Calculated properties

| compound | symmetry | case | method | solution energy of P on the C site [eV] | solution energy of P on the C site at saturation [eV] | volume change per P atom substituting for C [Å³] |
|---|---|---|---|---|---|---|
| C3Ti2V2 | No. 12 | dilute P solute | r2SCAN | 0.39 | 2.74 | 10.5 |
| C5Y4 | No. 55 | dilute P solute | r2SCAN | -2.52 | 0.89 | 8.7 |